Computed values

Crystal  System  Method  Remark  Activation barrier (from the adsorbed state) [eV]  Transition-state energy (relative to the separated reactants) [eV]  Reverse barrier [eV]
bare monoclinic ZrO₂(1̄11)  reaction Hf(NMe2)4 → Hf(NMe2)3* + NMe2* (dissociative adsorption), lateral cell area of 1.33 nm²  RPBE//r²SCAN+rVV10  r2SCAN+rVV10 missed its lab check on barriers; a higher saddle may lie on the way  1.10  1.10  0.68